First-principles data

## hydroxylated (-111) surface of monoclinic HfO2, bearing 2.3 terminal and 2.3 bridging OH groups per square nanometre, reaction O-Hf(C5H5)(NMe2)2* + O3 → O-Hf(C5H5)(NMe2)(NMeCH2-OOOH)* (oxidant's insertion; following O-H* + HfCp(NMe2)3 → O-Hf(C5H5)(NMe2)2* + HNMe2; the grafted Hf is bonded to two O of the surface), slab model with a 1.31 nm² lateral cell
r2SCAN+rVV10 results
remark: not checked against measurements; a barrierless path may exist; a higher saddle may lie on the way; one determinant describes ozone poorly
saddle-point energy relative to the separated reactants: -0.12 eV
E_a,rev: 2.03 eV

## clean ruthenium (0001) surface, reaction MoCl5 → MoCl5* (between the inhibitors) at a full inhibitor layer of acetylacetone (enol) (bound by Hacac → C5H7O2* + ½ H2; 2.5 per nm²), 1.57 nm² of surface per supercell
r2SCAN+rVV10 results
remark: not checked against measurements; the inhibitors move aside, over an unknown barrier; the top may be a constrained point on the way into the layer
E_TS − E(separated reactants): -1.48 eV

## amorphous SiO2 with 4.1 OH per nm² plus the O-MoCl4* groups left by O-H* + MoCl5 → O-MoCl4* + HCl, reaction MoCl4* + H2 → MoHCl3* + HCl, 1.45 nm² of surface per supercell
rev-vdW-DF2//r2SCAN+rVV10 results
remark: not checked against measurements; from a constrained structure, not a true saddle; one patch of a glass that a learned potential made; the precursor's own reaction is doubtful; the slab has a lower form
E_TS − E(separated reactants): 0.89 eV

## amorphous Al2O3 with 7.2 OH/nm², reaction O-H* + MoO2Br2 → O-MoO2Br* + HBr at a full inhibitor layer of (dimethylamino)trimethylsilane (bound by SiMe3(NMe2) + H* → SiC3H9* + C2H7N; 2.7 per nm²), less one molecule per cell,, 1.11 nm² of surface per supercell
HSE06-D3(BJ)//r2SCAN+rVV10 results
remark: not checked against measurements; one patch of a glass that a learned potential made; the slab has a lower form
E_TS − E(separated reactants): -0.93 eV
reaction barrier from the adsorbed state: 0.68 eV
increase in TS energy caused by the inhibitor, relative to the uninhibited surface, each at its best site: 0.23 eV
reaction energy to the adsorbed products, relative to the separated reactants: -1.14 eV
ΔE_rxn (separated reactants → separated products): -0.68 eV

## amorphous Si3N4 with 4.3 NH2 and 4.3 NH per nm², reaction N-H* + MoCp2H2 → N-MoH(C5H5)2* + H2 (MoCp2H2 = bis(cyclopentadienyl)dihydridomolybdenum) at a full inhibitor layer of acetylacetone (enol) (bound by Hacac + NH2* → C5H7O2* + NH3; 3.4 per nm²), 1.16 nm² cell
r2SCAN+rVV10 results
remark: not checked against measurements; from a constrained structure, not a true saddle; its edge-sharing tetrahedra may be unusually reactive; its electronic state is in doubt; one patch of a glass that a learned potential made; the slab has a lower form
E_TS − E(separated reactants): 5.86 eV
reaction barrier from the adsorbed state: 6.54 eV
increase in TS energy caused by the inhibitor, relative to the uninhibited surface, each at its best site: 4.03 eV

## bare W(110), reaction APTES → Si(OEt)2(C3H8N)* + OEt* (APTES = (3-aminopropyl)triethoxysilane), 1.13 nm² cell
r2SCAN+rVV10 results
remark: this method missed its lab check on barriers
E_TS − E(separated reactants): -2.99 eV
largest on-path barrier, referenced to a local minimum along the path: 0.23 eV